| crystal | space group | case | theory | result |
|---|---|---|---|---|
| ordered Si0.5Ge0.5 | R-3m | - | GFN1-xTB (tight binding) | elastic constant C44 35.91 GPa |
| Ge5Si | P-3m1 | - | r2SCAN | lowest optical phonon at the zone centre (negative if imaginary) 50.50 cm⁻¹ |
| WTaS4 | - | ultrathin sheet, at the lattice parameters of WVS4 | PBE | work function 5.79 eV |
| Ti2TaMoSi4 | Pmm2 | +1.5% biaxial strain in the (001) plane | r2SCAN | density of states within about 0.2 eV of the Fermi level 0.446 states/eV per atom; energy relative to the unstrained cell 6.450 meV/atom; mean in-plane stress, positive in tension 3.966 GPa |